Calculated properties

Q: What does ωB97M-V/C-PCM//B3LYP-D4 with no outer waters give for the aqueous equilibrium [Ru(H2O)6]³⁺ + NO2⁻ ⇌ [Ru(NO2)(H2O)5]²⁺ + H2O (ligand, in any protonation state: nitrite) (remark: the same calculation in ωB97M-V/SMD missed its lab check)?
A: The log10 of the binding constant at 25 °C is 21.5.

Task: estimate the r²SCAN+rVV10 result for MoS2 with 4 layers in the bottom-to-top sequence AbA, CaC, AcA, CbC (sites lettered from the bottom, anions in capitals) (remark: not checked against measurements).
Answer: valence band maximum relative to the vacuum above (at Γ) -5.591 eV, share of the valence band maximum on layer 1 from the bottom 12 %, share of the valence band maximum on layer 2 from the bottom 38 %, share of the valence band maximum on layer 3 from the bottom 38 %, share of the valence band maximum on layer 4 from the bottom 12 % and conduction band minimum relative to the vacuum above (at K) -4.442 eV

Task: estimate the DFT (LDA) result for tetragonal (P42/nmc) HfO2 co-doped with 6.25 at.% Al and 6.25 at.% Ta (cation basis) (stress-free, one quasi-random Hf28Al2Ta2O64 cell) (remark: the same calculation in r2SCAN+rVV10 missed its lab check; the tetragonal cell is distorted, and is tetragonal only on average).
Answer: mean static permittivity (at fixed strain) 28.7, lowest principal static permittivity (at fixed strain) 17.4, middle principal static permittivity (at fixed strain) 29.7 and highest principal static permittivity (at fixed strain) 38.9

Q: What does PBEsol on r²SCAN geometries give for interstitial Cu in amorphous SiOCN containing 11% H (Fermi level at mid-gap) (remark: not checked against measurements; the glass is a bond-switching model)?
A: The most stable charge state is 1 e.